Formula & System & Method & Clamped-ion piezoelectric constant e33 [C/m²] & Internal-strain part of the piezoelectric constant e33 [C/m²] & Clamped-ion elastic constant C33 [GPa] \\
\hline
wz-GaN:Ca,Si with 8.33% Ca and 8.33% Si as percentages of all cation sites & (0001)-oriented film at 0% biaxial strain, single Ga$_{40}$Ca$_4$Si$_4$N$_{48}$ special quasirandom structure, monodomain & r²SCAN+rVV10 & -0.82 & 1.61 & 436 \\